Simulation summary

Formula	Space group	System	Method	Result
W$_{2}$MoSi$_{6}$	C222, no. 21	biaxially strained by -1.2% in the (100) plane	DFT-PBEsol	longest Si–X distance (X = first-shell neighbor) 2.671 angstrom; lattice strain Δd/d$_{0}$ of the (100) planes 0.614 %
HfPtSi$_{2}$	Pmn2$_{1}$, no. 31	biaxially strained by +3% in the (100) plane	DFT-PBE	longest Si–X distance (X = first-shell neighbor) 3.227 angstrom; lattice strain Δd/d$_{0}$ of the (100) planes -2.855 %
GeSi$_{3}$O$_{8}$	C2, no. 5	biaxially strained by -1% in the (100) plane	DFT (LDA)	longest Si–X distance (X = first-shell neighbor) 1.620 angstrom; lattice strain Δd/d$_{0}$ of the (100) planes 0.100 %
B27 titanium monosilicide	-	biaxially strained by +0.8% in the (010) plane	DFT-PBEsol	longest Si–X distance (X = first-shell neighbor) 2.763 angstrom; lattice strain Δd/d$_{0}$ of the (010) planes -0.556 %